Computed values

According to harmonic transition-state theory on RPBE//rev-vdW-DF2, the elementary step Si(CH$_3$)(OH)* + * → CH$_3$* + SiOH* on Ru(0001) has a log10 of the forward rate coefficient in s⁻¹ at 200 °C of 8.1, a log10 of the forward rate coefficient in s⁻¹ at 300 °C of 9.0, a log10 of the forward rate coefficient in s⁻¹ at 400 °C of 9.6 and a log10(k$_{rev}$/s⁻¹) at 300 °C, per site at unit coverages of 6.7.
At the harmonic transition-state theory on r²SCAN+rVV10//rev-vdW-DF2 level, the H-transfer step from adsorbed CNH$_2$ to the Rh(111) surface, CNH$_2$* → CNH* + H* (remark: the same calculation in rev-vdW-DF2 missed its lab check on barriers; the slab's lower magnetic state isn't used) shows a log10 of the forward rate coefficient in s⁻¹ at 200 °C of -0.6, a log10 of the forward rate coefficient in s⁻¹ at 300 °C of 1.7, a log10 of the forward rate coefficient in s⁻¹ at 400 °C of 3.2 and a log10(k$_{rev}$/s⁻¹) at 300 °C, per site at unit coverages of 3.2.